First-principles data

crystal, symmetry, case, theory, remark, result
BaZrO3, "Pm-3m, no. 221", "cubic perovskite, [111] uniaxial-stress tensile loading, transverse and shear stresses relaxed", DFT (r2SCAN), past the first instability in r2SCAN, interatomic distance of the most elongated Ba-O neighbor pair at 22.5% strain in tension 3.395 Å; interatomic distance of the most elongated Ba-O neighbor pair at 25% strain in tension 3.445 Å; interatomic distance of the most elongated Ba-O neighbor pair at 27.5% strain in tension 3.496 Å; interatomic distance of the most elongated Ba-O neighbor pair at 30% strain in tension 3.548 Å; interatomic distance of the most elongated Ba-O neighbor pair at 32.5% strain in tension 3.600 Å; interatomic distance of the most elongated Ba-O neighbor pair at 35% strain in tension 3.652 Å
bare Pt(111) surface, -, "Si atom (in SiH; bonded to H, and to 3 Pt of the surface) of reacted SiH2I2 (split into SiH (on Pt), H (on Pt) and 2 × I (on Pt)), adsorbate coverage of 0.94 per nm²", r2SCAN ΔSCF on r2SCAN+rVV10 geometries, "its lab check passed, but had no case like this; other products may be lower", "Si 2p3/2 BE (vs. EF, one-point calibration to experiment) 99.61 eV"
gaseous Ga(OAc), -, name: (acetato)gallium, binary-encounter-Bethe (BEB) theory on G0W0 levels//ωB97X-D3(BJ), not checked against measurements, electron energy at the ionization cross section maximum 84 eV
Ni_6 cluster on monolayer MoTe2, -, "putative global minimum, unreacted with the surface", HSE06+D3(BJ)//r2SCAN+rVV10, the same calculation in r2SCAN+rVV10 missed its lab check; an atom lies within the surface; includes the cost of raising sunken adatoms to the surface; rests on an intact structure that is metastable against reacting with the surface, energy gain per atom on clustering of isolated adatoms (positive if clustering is favorable) -0.61 eV
"vacancy-compensated In-doped Zn0.67Mg0.33O in the layered hexagonal phase, kept flat, with 12.5% In and 6.25% vacancies per cation site", -, "unstressed, disorder represented by a single Zn23Mg16In6O48 quasirandom cell", r2SCAN+rVV10, not checked against measurements, unit-cell dimension a 3.489 Å; unit-cell parameter c 4.374 Å
gaseous SbCl2(NHtBu), -, name: (tert-butylamido)dichloroantimony, G0W0@ωB97X-D3(BJ)//ωB97X-D3(BJ), not checked against measurements, "electron binding energy of occupied level 2, numbered downward from the highest with degenerate levels taken together 10.1 eV; electron binding energy of occupied level 3, numbered downward from the highest with degenerate levels taken together 11.2 eV; electron binding energy of occupied level 4, numbered downward from the highest with degenerate levels taken together 11.5 eV; electron binding energy of occupied level 5, numbered downward from the highest with degenerate levels taken together 11.6 eV; electron binding energy of occupied level 6, numbered downward from the highest with degenerate levels taken together 12.1 eV; electron binding energy of occupied level 7, numbered downward from the highest with degenerate levels taken together 12.4 eV"
"Pbcn GeO2 (110) slab model (α-PbO2 prototype, 2 cation layers, no substrate)", -, "indices based on a 4.3 × 5.3 × 4.8 Å unit cell, bare surfaces", r2SCAN+rVV10, not checked against measurements, average bond length in cation layer 1 from the surface (averaged over both surfaces) 1.862 Å
CoSi, P213, "H migration by the interstitial mechanism, at the highest saddle for diffusion in three dimensions, H next to 1 Co and 2 Si", DFT (r2SCAN), -, d_min(H-Co) 1.45 Å; d_min(H-Si) 1.64 Å; distance between the H atom and the closest Co site of the perfect lattice 1.35 Å; H jump distance 1.70 Å